{"formula": "cubic diamond (C)", "case": "Be-vacancy complex (Be_{C}–V_{C}), charge +1, spin 1/2, about Cs symmetry, nucleus: C with 4 C at 1.54 to 1.57 Å, 2.44 Å from the atom with the most spin", "xc": "r2SCAN on HSE06 geometries", "remark": "may not be the lowest state of this charge; in a test radical the isotropic part was over 25% off the all-electron value", "¹³C Fermi contact term a [MHz]": 14.0, "dipolar ¹³C hyperfine coupling constant T (A∥ = a_iso + 2T) [MHz]": 2.64}
{"formula": "4H-SiC", "case": "Be–Sc complex (Be_{Si}–Sc_{Si}), 4H polytype, charge -2, spin 1/2, on the hexagonal site of Si and the quasi-cubic site of Si, about Cs symmetry, nucleus: C with 2 Si at 1.83 Å, 1 Be at 1.88 Å and 1 Sc at 2.11 Å, with the most spin", "xc": "r2SCAN on HSE06 geometries", "remark": "in a test radical the isotropic part was over 25% off the all-electron value", "¹³C Fermi contact term a [MHz]": 113, "dipolar ¹³C hyperfine coupling constant T (A∥ = a_iso + 2T) [MHz]": 56.5}